Within optB88-vdW, the (001) surface plane of ZrMoSi (Pnma, No. 62) (12.3-Å-thick slab) (remark: doubtful: it includes the strain energy of another functional's geometry) is found to have a surface formation energy of 2.51 J/m2. Within BEEF-vdW, Nb$_{4}$B$_{2}$SnAs (P$\bar{6}$m2, No. 187) is found to have a DOS within ~0.4 eV of E$_{F}$ of 0.363 states/eV per atom.